Simulation summary

With r2SCAN+rVV10 with HSE06 band edges, we obtain for Ag at the Hf position in 1T-HfS₂ (remark: a lower state may be missing; such peaks were too low in GaN) a PL band maximum ħω_max for radiative capture of a VBM hole in charge state -2 of 0.46 eV.

With LAK on r2SCAN geometries, we obtain for an O atom (bonded to 3 Ga; 3.25 Å from the defect) at an O vacancy holding one H (charge +1; as H on metal; the missing O was bonded to 3 Ga; nearest metals Ga at 1.9 Å, Ga at 2.2 Å, Ga at 2.6 Å, Ga at 2.7 Å and Ga at 2.9 Å) in amorphous Ga2O3 (remark: such values missed their lab check; a learned potential made the glass) a ¹⁷O quadrupolar coupling constant C_Q of 5.61 MHz.

Calculations on an interstitial Fe atom in alpha-Al₂O₃ in No. 167 (1 × 10^20 defects per cm^3, each with charge +1 and 3 unpaired electrons, no phonon scattering by free carriers) with r2SCAN + T-matrix and Boltzmann transport (remark: this method missed its lab check on dopants that give free carriers; the defect's scattering is probably a little low; leaves out scattering by the defect's spin or reorientation) yield a lattice thermal conductivity perpendicular to the c axis at room temperature of 27.6 W m⁻¹ K⁻¹ and a lattice thermal conductivity along the c axis at room temperature of 29.2 W m⁻¹ K⁻¹.

With r2SCAN+rVV10//rev-vdW-DF2, we obtain for Al(CH₃)F₂(a) → AlF₂(a) + CH₃(a) at the Al-terminated Ni₂Al₃(101̄1) surface (remark: this method puts whole depositions too far uphill) a ΔE of reaction with adsorbates at infinite separation of 0.49 eV.

Calculations on an O atom (bonded to 1 In and 2 Ga; 3.26 Å from the defect) at an O vacancy holding one H (charge +1; as H on metal; the missing O was bonded to 3 Ga; nearest metals Ga at 1.8 Å, Ga at 1.8 Å, Ga at 3.3 Å, Ga at 3.4 Å and Ga at 3.4 Å) in a-InGaZnO (In:Ga:Zn = 1:3:2) with DFT-r2SCAN (remark: not checked against measurements; a learned potential made the glass; without the cell's charged background, about 0.2 eV higher per unit of positive charge; with the core hole its sign may differ) yield an O 1s XPS binding energy shift (initial-state approximation) referenced to the mean of all O sites in the defect-free film of -0.07 eV and a defect-induced initial-state shift in the O 1s binding energy of the same atom of -0.11 eV.

Calculations on an interstitial B atom in alpha-quartz SiO₂ (total magnetic moment 0 μB for q = +1 and 1 μB for q = 0, metastable configuration at q = 0) with DD-r2SCAN (remark: one charge is never the lowest (negative U); from an extrapolated curve; such values missed their lab check) yield a relaxation energy in charge state 0, from the equilibrium geometry of charge state +1 of 1.87 eV and a HR factor, q = 0, starting at the q = +1 geometry of 71.

With rev-vdW-DF2, we obtain for the reaction CHC* → C2* + H* on Ru(10-15) precovered with 8.9 O per nm² (1.35 nm² cell) (remark: the layer rearranges into a higher form than its reference, and a lower one may exist; the search may have missed a lower arrangement of the layer) a d(C–H) at the transition state for the bond being cleaved of 1.57 Å, a TS imaginary mode frequency with a frozen slab (absolute value) of 725 cm-1, a q_Bader(ads) at the TS of -0.79 e and a ΔZPE‡ (forward) of -0.13 eV.

Calculations on the reaction Si-CH3 + H2S → Si-SH + CH4 of one molecule with one Si-CH3 bond in Si₂₂C₂₂O₃₃H₆₆ model of organosilicate glass (SiCOH) with a methyl-to-silicon ratio of 1 (one bond chosen as representative, 1.85 Å long, coordination 3 O + 1 C at the attacked Si and 3 H + 1 Si at the leaving C, angles to the bond at that C 110°, 111°, 112°) with r2SCAN on r2SCAN+rVV10 geometries (remark: not checked against measurements; the glass is a bond-switching model) yield a pre-reaction complex (PRC) formation energy from the free gas molecule and the empty glass host of -0.14 eV.

With HISS, we obtain for O_i point defect near the interface of a-ZrO₂ on a-Al₂O₃ (located 0.2 Å from interface 2 within a-Al₂O₃, at q = 0 bonded to 1 Al + 1 O + 2 Zr, at q = -2 bonded to 1 Al + 2 Zr) (remark: one site in one model; a metastable level in HSE06; the same calculation in HSE06 missed its lab check) a defect level (0/-1) above EV of a-ZrO₂ of 3.02 eV.

Calculations on a pair made of Nb at the W position and an interstitial H atom in 2H-WS₂ in No. 194 (2H polytype, at the measured lattice, charge 0, C2v symmetry, local vibrational mode: the 2nd highest of 5) with DFT-r2SCAN yield a mode kinetic energy fraction on the defect H of 1 and an angle between the c axis and the displacement of the defect H atom of 90 degrees.

With DFT-HSE06, we obtain for a pair made of Al at the Ga position and an interstitial H atom in Ga1 N1 (total magnetic moment 1 μB for q = 0 and 0 μB for q = -1) (remark: one charge is never the lowest (negative U); the pair isn't bound at some charges) a (0/1−) level relative to the valence band maximum of 1.90 eV and a (0/1−) level's depth below the conduction band minimum of 1.31 eV.

With HSE06-D3(BJ) on r2SCAN+rVV10 geometries, we obtain for a bilayer of HfSSe (Se-Hf-S from the bottom) on ZrS2 in AbC CaB stacking (sites lettered from the bottom, anions in capitals, strained to a common lattice) (remark: not checked against measurements; sensitive to the layer spacing, which this method didn't relax) a stacking energy relative to AbC AbC of 123.91 meV per unit cell.